DFT results

aminated monoclinic HfO2(001), with 3.8 bridging NH2 and 3.8 bridging OH per nm², F atom (bonded to 2 Hf of the surface) of reacted F2 (split into F (on N) and F (on Hf)), coverage 0.95 per nm² by HSE06 ΔSCF on r2SCAN+rVV10 geometries (remark: not checked against measurements; the surface is metastable, as it has a lower form; other products may be lower) → F 1s core-level shift (CLS) from F bonded to F in the free F₂ molecule -7.45 eV